First-principles data

With r2SCAN+rVV10//rev-vdW-DF2, we obtain for O2_ads → 2 O_ads on Ru(0001) (CH3 precoverage = 5.9 nm⁻²) (1.02 nm² of surface per periodic cell) (remark: not checked against measurements; an adsorbed state may be short-lived) a reaction energy with each species adsorbed separately of -3.50 eV.

Calculations on the reaction Al-O + HF → Al-F + H-O of one molecule with one Al-O bond in LaAlO3 (amorphous) (mean value for 2 representative bonds) with r2SCAN on r2SCAN+rVV10 geometries (remark: the same calculation in r2SCAN+rVV10 missed its lab check on reaction energies; a learned potential made the glass; the search is unsure in glasses with a metal; many such bonds gave no path; at some sites the attacked bond doesn't fully break; at some sites it includes a lasting rearrangement of the glass) yield an energy change on reaction, starting from the free gas and the gas-free glass (negative when favoured) of -0.36 eV.

With rev-vdW-DF2//r2SCAN+rVV10, we obtain for the reaction Cl* + H* → HCl(g) (recombinative desorption) at an adatom and the nearest rest atom (N-H and In-Cl) on otherwise H-capped (2×2) InN(0001) bearing adatoms of nitrogen (cell cross-section 1.30 nm² parallel to the surface) (remark: not checked against measurements; a structure isn't fully relaxed) an energy of reaction to the separated products of 3.86 eV.

With PBE0-D3(BJ) on r2SCAN+rVV10 geometries, we obtain for the reaction Si-N + CH3OH → Si-OCH3 + H-N of one molecule with one Si-N bond in amorphous SiBCN (hydrogen content 8 at.%, cell composition Si28B24N54C8H10) (lowest value found among bonds of this type) (remark: the same calculation in r2SCAN+rVV10 missed its lab check on reaction energies; the glass is a bond-switching model; this glass's gap and easiest reactions may be those of defects) an energy change on reaction, starting from the free gas and the gas-free glass (negative when favoured) of -2.27 eV.

With r2SCAN+rVV10, we obtain for the reaction O-GaMe2* + OH → O-GaMe(OH)* + Me (ligand's substitution by a radical; following O-H* + GaMe3 → O-GaMe2* + CH4; the grafted Ga is bonded to one O and one OH of the surface) on hydroxylated (010) surface of β-Ga2O3 with terminal and bridging OH densities of 5.8 and 5.8 nm⁻², respectively (cell cross-section 1.37 nm² parallel to the surface) (remark: not checked against measurements) a ΔE_rxn from the separated reactants to the separated products of -1.68 eV, a reaction energy at the most stable site found, from separated reactants to separated products of -2.29 eV, a reaction energy to the adsorbed product state, referenced to the separated reactants, before desorption of -1.83 eV and an E_des (product) of 0.16 eV.

Calculations on the reaction AlH3I* → AlH3* + I* on Al/Cu-terminated η2-CuAl(001) (axes b < c < a) with rev-vdW-DF2 (remark: this method puts whole depositions too far uphill) yield a reaction energy with each species adsorbed separately of -0.01 eV.

Calculations on SiH3CH3(a) → SiH2CH3(a) + H(a) on Si-terminated TaSi2(10-12) predosed to a coverage of 6.5 I atoms/nm² (1.53 nm² of surface per periodic cell) with r2SCAN+rVV10//rev-vdW-DF2 (remark: not checked against measurements; the surface itself rearranges; an adsorbed state may be short-lived; the search may have missed a lower arrangement of the layer) yield a reaction energy with each species adsorbed separately of 0.60 eV.

With RPBE//rev-vdW-DF2, we obtain for the reaction Ru(acac)(CO)2* → Ru(acac)(CO)* + CO* on Al/Ru-terminated RuAl(110) (acac: acetylacetonate) (remark: this method puts whole depositions too far uphill) a reaction energy with each species adsorbed separately of -0.17 eV.

Calculations on Pt(CH3)(CO)2* → Pt(CH3)(CO)* + CO* on Pt(111) with RPBE//rev-vdW-DF2 (remark: this method puts whole depositions too far uphill; a ligand is bound by another atom than usual) yield a reaction energy with each species adsorbed separately of -0.37 eV.

Calculations on the reaction HCl* → Cl* + H* on Si-terminated NbSi2(10-12) precovered with 9.1 Cl per nm² (1.53 nm² cell) with rev-vdW-DF2 (remark: not checked against measurements; the surface itself rearranges; the layer rearranges into a lower form than its reference; the layer rearranges into a higher form than its reference, and a lower one may exist; the layer has a lower arrangement that the search missed; the search may have missed a lower arrangement of the layer; may include a further rebuilding of the surface) yield a reaction energy with each species adsorbed separately of -1.11 eV.

With HSE06-D3(BJ)//r2SCAN+rVV10, we obtain for the reaction Si2H6(g) → SiH3* + SiH3* (dissociative adsorption) at the two atoms of one dimer (bare As and bare As) on adsorbate-free AlAs(001)-c(4×4)β (mid-block dimer, 1.28 nm² cell) (remark: not checked against measurements; other bonds change too) an energy of reaction from isolated reactants to product of 0.29 eV.

Calculations on the ZrBr* → Zr* + Br* step on ZrSi2(021) terminated by Si (axes c < a < b) with RPBE//rev-vdW-DF2 (remark: this method puts whole depositions too far uphill) yield a reaction energy with each species adsorbed separately of 0.82 eV.